First-principles data

With r²SCAN, we obtain for diffusion of the pair of substitutional Cu and a vacancy on Si sites along the (103)[010] symmetric tilt grain boundary in C11b WSi2 (remark: not checked against measurements) a segregation energy from the same defect in bulk WSi2 (negative if bound) of -2.46 eV.